Calculated properties

- amorphous Si3N4 with 4.3 NH2 and 4.3 NH per nm², reaction N-H* + Ru(EtCp)(dmpd) → N-Ru(dmpd)* + EtCpH (Ru(EtCp)(dmpd) = (2,4-dimethylpentadienyl)(ethylcyclopentadienyl)ruthenium) at a full inhibitor layer of acetic acid (bound by AcOH + NH2* → C2H3O2* + NH3; 4.3 per nm²), 1.16 nm² cell, gas at 10 Pa: transition-state theory on r2SCAN+rVV10 (remark: not checked against measurements; a spectator ligand has slipped on or left its metal; its edge-sharing tetrahedra may be unusually reactive; one patch of a glass that a learned potential made; the slab has a lower form; with estimated vibrations) log10(net TOF / s⁻¹) at 150 °C, without competing reactions -31.8, log10(net TOF / s⁻¹) at 250 °C, without competing reactions -26.2, log10(net TOF / s⁻¹) at 350 °C, without competing reactions -22.4
- indium-doped Al$_{0.67}$Sc$_{0.33}$N, rocksalt phase, doping level 12.5% of cation sites, zero external stress, random alloy modelled by one Al$_{26}$Sc$_{16}$In$_{6}$N$_{48}$ SQS: GGA-PBEsol (remark: not checked against measurements) a lattice parameter 4.295 Å
- uncovered (0001) face of ruthenium, band of the antisymmetric deformation of CH3 bonded to N (mixed with the umbrella of CH3 bonded to N; the higher in wavenumber of 2 such; 2 modes per cell) at the reacting site before the step NMe2* + H* → HNMe2 (earlier: HNMe2 dissociates at a bond to H), in-plane cell area of 1.0 nm²: r2SCAN+rVV10 (remark: such values missed their lab check in r2SCAN+rVV10) intensity-weighted harmonic frequency ΣI_iω_i/ΣI_i 1484 cm^-1, harmonic wavenumber after deuteration (H → D) 1102 cm^-1
- HMe-amd adsorbed on Ni-terminated δ-Ni2Si(100) (axes b < a < c), HMe-amd: N,N'-dimethylacetamidine: detailed balance with unit sticking on RPBE//rev-vdW-DF2 (remark: the same calculation in rev-vdW-DF2 missed its lab check on binding energies) log10 k$_{des}$(200 °C) in s⁻¹ 12.0, log10 k$_{des}$(300 °C) in s⁻¹ 13.1, log10 k$_{des}$(400 °C) in s⁻¹ 13.9